## MoNb2Zr (space group P4/mmm, No. 123)
HSE06 results
computed band-gap energy: 0.00 eV

## V3AlO6 (space group R3, No. 146)
HISS results
remark: not the ground state; doubtful
computed band-gap energy: 3.31 eV

## Sn5Ge2Si3 (space group Imm2)
BEEF-vdW results
computed band-gap energy: 0.00 eV

## InZnZr2 (space group Pmmm, No. 47)
PBEsol results
computed band-gap energy: 0.00 eV

## Ga2Pt2Rh (space group P-3m1, No. 164)
HSE06 results
computed band-gap energy: 0.00 eV

## InAuSc2 (space group P4/mmm, No. 123)
BLYP results
computed band-gap energy: 0.00 eV

## Ti3TaNi2 (space group Fmm2), on the lattice of Zr3TaNi2
PBEsol results
computed band-gap energy: 0.00 eV

## PbCu2SeTe2 (space group Cmc21, No. 36)
HSE06 results
computed band-gap energy: 0.00 eV